First-principles data

Q: What does HISS give for TiSn [P6_3/mmc] (at the lattice parameters of TiGe)?
A: The calculated energy band gap is 0.00 eV.

Task: estimate the DD-r2SCANH result for Ta2W2O11 [R-3m].
Answer: calculated energy band gap 5.39 eV

Task: estimate the WC result for V5Pd [Cmmm] (P = 3 GPa).
Answer: calculated energy band gap 0.00 eV

Task: estimate the DSH result for Te4Sb3AsCl4 [Cm].
Answer: calculated energy band gap 1.15 eV